{"compound": "LaZnSn2", "space_group": "P4/nmm", "system": "using the YZnSn2 cell parameters", "method": "DFT-PBEsol", "lowest zone-centre optic mode frequency (negative when imaginary) [cm-1]": 68.27}
{"compound": "CuAuZnPbSe4", "space_group": "I-4", "method": "DFT-PBEsol", "lowest zone-centre optic mode frequency (negative when imaginary) [cm-1]": 31.51}
{"compound": "MnPtNi2", "space_group": "P4/mmm", "method": "DFT-PBEsol", "lowest zone-centre optic mode frequency (negative when imaginary) [cm-1]": 161.8}
{"compound": "FrCsAgAlCl6", "space_group": "F-43m", "method": "DFT-PBEsol", "lowest zone-centre optic mode frequency (negative when imaginary) [cm-1]": 48.60, "orientationally averaged electronic relative permittivity ε_r,∞": 3.604, "orientationally averaged refractive index in the long-wavelength limit": 1.899, "extraordinary minus ordinary refractive index": 0.000}
{"compound": "RhPt5", "space_group": "C2/m", "system": "[100] axis strained uniaxially by +3.6%", "method": "DFT-PBEsol", "lowest zone-centre optic mode frequency (negative when imaginary) [cm-1]": 82.40}
{"compound": "BaCaCu2Ag2", "space_group": "P-3m1", "method": "DFT-HSE06", "lowest zone-centre optic mode frequency (negative when imaginary) [cm-1]": 59.38}
{"compound": "Ta2AlCo5", "space_group": "C222", "system": "[100] axis strained uniaxially by +1.2%", "method": "DFT-r2SCAN", "lowest zone-centre optic mode frequency (negative when imaginary) [cm-1]": 95.40}
{"compound": "CaLa2Ga3", "space_group": "P4/mmm", "method": "DFT-r2SCAN", "lowest zone-centre optic mode frequency (negative when imaginary) [cm-1]": 58.05}
{"compound": "Pd2PtAu", "space_group": "P4/mmm", "system": "on the lattice of Pd2CoAu", "method": "PET-OMat-S (machine-learned potential)", "lowest zone-centre optic mode frequency (negative when imaginary) [cm-1]": 85.28}
{"compound": "TiW2Mo2C5", "space_group": "P3m1", "method": "DFT-PBEsol", "lowest zone-centre optic mode frequency (negative when imaginary) [cm-1]": 84.58}
{"compound": "1T-PtS2", "space_group": "P-3m1", "system": "+3% biaxial strain in the (10-10) plane", "method": "SevenNet-l3i5+D3(BJ) (machine-learned potential)", "lowest zone-centre optic mode frequency (negative when imaginary) [cm-1]": 229.6}
{"compound": "Ta2NbRu", "space_group": "P4/mmm", "system": "-1.5% biaxial strain in the (100) plane", "method": "DFT-HSE06", "lowest zone-centre optic mode frequency (negative when imaginary) [cm-1]": 127.8}